Computed values

DFT-r2SCAN gives an O atom (bonded to 1 In, 1 Ga and 1 Zn; 3.95 Å from the defect) at an O vacancy (charge +2; the missing O was bonded to 2 In and 2 Zn; nearest metals In at 2.2 Å, In at 2.4 Å, Zn at 2.7 Å, Zn at 2.9 Å and Zn at 3.1 Å) in amorphous phase of InGaZnO4 (270 K/ps quench) (remark: not checked against measurements; a learned potential made the glass; without the cell's charged background, about 0.2 eV higher per unit of positive charge; with the core hole its sign may differ) an initial-state O 1s core-level shift (CLS) from the mean O binding energy in the defect-free film of 0.15 eV and an initial-state chemical shift of the O 1s XPS binding energy from the same atom's defect-free value of 0.04 eV.